Simulation summary

HSE06 predicts that Pb₄GeSn₃ [Amm2, No. 38] (biaxial ε_∥ = -1.6%, (010) plane) has a volume of 36 Å³ per atom.
PBEsol predicts that hexagonal InGaO3 [P63/mmc] (remark: without LO-TO splitting) has a highest optical phonon frequency at Γ of 650 cm^-1.
rev-vdW-DF2 gives AlBN2 [Cm] (+1.5% biaxial strain in the (001) plane, other dimensions held) an energy relative to the unstrained structure of 6.520 meV per atom and a mean in-plane stress σ_∥ (positive = tensile) of 7.670 GPa.
LDA+SOC predicts that CuIn₂AsTe₂ [I4̄m2, No. 119] (remark: without LO-TO splitting) has a highest optical phonon frequency at Γ of 213 cm^-1.
r²SCAN predicts that CdCN₂ [R3̄m, No. 166] (biaxial ε_∥ = +3%, (112̄0) plane) (remark: without LO-TO splitting) has a highest optical phonon frequency at Γ of 2045 cm^-1.
MVS gives ZnSe₂C₂O₆F₆ [R3̄, No. 148] a hole effective mass (harmonic mean over directions) of 2.643 m0.
PET-OMat-S (machine-learned potential) gives VZn7 [Fm-3m] (remark: without LO-TO splitting) a highest optical phonon frequency at Γ of 228 cm^-1.
HSE06 predicts that K₃P [P6₃/mmc, No. 194] has a density ρ of 1.743 g/cm3, a mean nearest-neighbour distance of 3.303 angstrom, a lattice parameter a of 5.691 angstrom, a cell parameter along the c axis of 10.07 angstrom and an average first-shell bond length around the K site of 3.613 angstrom. Experiment gives it a = 5.691, c = 10.05 Å (Na3As type).
HSE06 predicts that Ba₂Ag₂AsBi [P6̄m2, No. 187] has a ΔH_f of -0.8 eV per atom.
PET-MAD-S 1.6 (machine-learned potential) predicts that Pt₂In₂B [Immm, No. 71] (remark: without LO-TO splitting) has a highest optical phonon frequency at Γ of 542 cm^-1.
Stillinger-Weber (force field) predicts that Zn₂STe [P3m1, No. 156] (ε_[112̄0] = +1%, uniaxial) has a volume of 24 Å³ per atom.
r²SCAN predicts that BeTe [F4̄3m, No. 216] (ε_[110] = -0.75%, uniaxial) has a volume of 23 Å³ per atom.